DFT results

Formula & Symmetry & System & Theory & Remark & Result \\
\hline
ordered In0.75Al0.25As & P-43m, cubic & carbon-on-indium substitution, ordered alloy, chemical potentials referenced to the elemental phases & HSE & not checked against measurements & defect formation energy with EF halfway between the VBM and CBM 4.83 eV; ground-state defect charge for EF − EV = Eg/2 1 e; energy of formation for net charge +1 with the electron chemical potential at the VBM 4.32 eV \\
reaction Al(CH3CH(CH2)CH3)(N(CH3)2)* → Al(N(CH3)2)* + CH3CH(CH2)CH3* on Al-terminated γ-TiAl(110) & - & - & rev-vdW-DF2 & this method missed its lab check; the top lies below the separated reactants or products & forward activation barrier from the adsorbed reactant 0.81 eV \\
a-HfO2 with a surface OH coverage of 6.7 per nm² & - & HfCl4 adsorbed on a full inhibitor layer of pyrrole (bound by pyrrole + OH* → C4H4N* + H2O; 3.3 per nm²), less one molecule per cell,, 1.19 nm² supercell & ωB97M-V//r2SCAN+rVV10 & not checked against measurements; includes a rearrangement of the surface; one patch of a glass that a learned potential made & ΔE_ads for the molecularly adsorbed state (negative = stable) -2.45 eV \\
HfSb (hafnium antimonide) & P213, cubic & relaxed using the r2SCAN functional & r2SCAN with spin–orbit coupling & - & product of bulk resistivity and electron mean free path, ρ₀λ, for constant mean free path 19.2 ×10⁻¹⁶ Ω m² \\
alpha-Al2O3 & R-3c & interstitial C, charge +1, spin 1/2, about C1 symmetry, nucleus: C with 2 O at 1.37 to 1.45 Å and 1 Al at 1.86 Å, part of the defect and with the most spin & PBEsol on HSE06 geometries & this charge is never the stable one & isotropic ¹³C hyperfine coupling constant 111 MHz; anisotropic ¹³C HFC A_aniso (A∥ = A_iso + 2A_aniso) 81.2 MHz; Voronoi spin population of the atom 0.681 electrons \\
TiN(111), with a full layer of O in the places of the next N, and H on one O in three, carrying the product of Mo(CO)6 → Mo(CO)5* + CO & - & reaction Mo(CO)5* + H2 → Mo(CO)5(H2) (which leaves the surface), 0.93 nm² slab cell, gas phase at 10 Pa & transition-state theory on rev-vdW-DF2//r2SCAN+rVV10 & not checked against measurements; a structure isn't fully relaxed; the precursor's own reaction is doubtful & log10 of the site-normalized net reaction rate in s⁻¹ at 150 °C, with competing channels neglected -5.2; log10 of the site-normalized net reaction rate in s⁻¹ at 250 °C, with competing channels neglected -3.5; log10 of the site-normalized net reaction rate in s⁻¹ at 350 °C, with competing channels neglected -2.3; log10 of the site-normalized net reaction rate in s⁻¹ at 450 °C, with competing channels neglected -1.4 \\
vacancy-compensated N-doped tetragonal ZrO2 (P42/nmc), with N on 3.12% of anion sites and vacancies on 1.56% of O sites & - & no applied stress or strain, modeled with a Zr32O61N2 cell & HSE & not checked against measurements & shortest pseudocubic lattice parameter 5.078 Å; intermediate edge length of the pseudocubic cell 5.082 Å; max(apc, bpc, cpc) 5.181 Å \\
gaseous BF2Cl & - & name: chlorodifluoroborane & binary-encounter-Bethe (BEB) theory on Hartree-Fock orbitals with an ωB97M-V threshold & not checked against measurements & electron-impact ionisation rate coefficient for Maxwellian electrons at kT = 2 eV 3.4e-17 m³/s; electron-impact ionisation rate coefficient for Maxwellian electrons at kT = 3 eV 4.4e-16 m³/s; electron-impact ionisation rate coefficient for Maxwellian electrons at kT = 5 eV 4.2e-15 m³/s; electron-impact ionisation rate coefficient for Maxwellian electrons at kT = 10 eV 2.9e-14 m³/s \\
amorphous InGaZnO4 with a low mass density of 5.53 g cm⁻³ & - & Ga atom (bonded to 5 O; 2.63 Å from the defect) at interstitial H (charge +1; as a hydroxyl; nearest metals In at 2.6 Å, Ga at 2.6 Å, In at 3.0 Å, Ga at 3.0 Å and Zn at 3.5 Å) & LAK on r2SCAN geometries & such values missed their lab check; a learned potential made the glass; includes a lasting rearrangement of the glass & ⁷¹Ga quadrupole coupling constant (C_Q) -18.0 MHz \\
(0001)-oriented β-Si3N4 with surface concentrations of 6.0 × 10¹⁴ NH2/cm² and 6.0 × 10¹⁴ NH/cm² & - & C atom (in C7H13HfN2; bonded to H, 2 C and Hf; one of 5 alike) of the adsorbed product of the step N-Hf(C5H5)(NMe2)2* + NH3 → N-Hf(C5H5)(NH2)(NMe2)* + HNMe2 (earlier: HfCp(NMe2)3 binds at N-H and loses NMe2 as HNMe2), adsorbed at a surface density of 0.67 × 10¹⁴ per cm² & HSE06 ΔSCF on r2SCAN+rVV10 geometries & not checked against measurements; the product may have lower forms & C 1s ΔBE relative to C bound to H, 2 C and Hf in gaseous CpHf[N(CH3)2]3 -0.93 eV \\
C2H4/ScSi(010) (Sc/Si-terminated, axis convention c < a < b) & - & - & rev-vdW-DF2 & this method missed its lab check & adsorption energy (negative values indicate binding) -0.91 eV; formation energy (reference species: CH4(g), H2(g)) 1.44 eV \\
gaseous trimethylindium (InMe3) & - & In atom (bonded to 3 C), free molecule & r2SCAN+rVV10 & - & In-C bond distance 2.17 Å \\